crystal	system	method	remark	initial-state gallium 1s core-electron binding energy minus its mean value in the film without defects [eV]	initial-state ΔBE(Ga 1s) vs. the same atom without the defect [eV]
amorphous form of InGaZnO4	Ga atom (neighbours O at 1.83, 1.85 and 1.90 Å; H at 1.58 Å; nearest metal Ga at 3.09 Å; 1.58 Å from the defect) at an O vacancy holding one H (charge +1; as H on metal; the missing O was bonded to 1 In and 3 Ga; nearest metals Ga at 2.0 Å, Ga at 2.3 Å, Ga at 2.4 Å, In at 2.5 Å and Ga at 3.7 Å)	r2SCAN	not checked against measurements; a learned potential made the glass; without the cell's charged background, about 0.2 eV higher per unit of positive charge; with the core hole its sign may differ	0.05	-0.06